First-principles data

Dy3CdO2B2H8Br4F [P3], U: 5, valence: 3 by r2SCAN+U, with Dy³⁺ and U = 5 eV => r2SCAN+U energy of the highest occupied 4f state -2.2 eV, position of the lowest unoccupied 4f level (r2SCAN+U) 3.2 eV